First-principles data

fluorinated β-Ga2O3(010) with 11.6×10¹⁴ F/cm², ligand transfer F* + SiCl2(CH3)2 → Cl* + SiFCl(CH3)2, which hands Cl to a top Ga atom (originally bonded to 3 F and 2 O), 1.37 nm² slab cell by r²SCAN+rVV10 (remark: not checked against measurements; the ligand ends on another atom; the surface is metastable, as it has a lower form) => energy of the separated products relative to the most strongly bound state found 1.11 eV
the reaction Rh(CH3C(O)CHC(CH2)O)(acac)* → Rh(acac)* + CH3C(O)CHC(CH2)O* on Rh(100), acac: acetylacetonate by RPBE//rev-vdW-DF2 (remark: this method puts whole depositions too far uphill) => reaction energy with each species adsorbed separately -0.03 eV
CHNH2* → NH2* + CH* on Al-terminated NiAl(100) by r²SCAN+rVV10//rev-vdW-DF2 (remark: not checked against measurements) => reaction energy with each species adsorbed separately -1.51 eV
α-cristobalite SiO2(101) with 4.9 single silanols per nm², etch step (*O)3Si(CH3) + HF(g) + H2O(g) → (*O)3SiF + CH4(g) + H2O(g) (HF replacing CH3, with H2O as the proton's relay), 1.63 nm² cell by rev-vdW-DF2//r²SCAN+rVV10 (remark: not checked against measurements; other bonds change too) => ΣE(isolated products) − ΣE(isolated reactants) -1.26 eV, E(adsorbed products) − E(separated reactants) -1.69 eV, E_des (both gaseous products together) 0.43 eV